DFT results

Task: estimate the vdW-DF-cx result for the (010) surface of Ti2Ni2GeSi (Pmc21) (14.0 Å film).
Answer: density of electronic states g(E) within roughly 0.2 eV on either side of the Fermi level 0.662 states/eV per atom